Simulation summary

formula, space group, system, functional, theoretical band gap [eV]
Zr2PbBaO6, "Pmm2, no. 25", "(001) biaxial strain, ε = -1.5%", vdW-DF, 3.4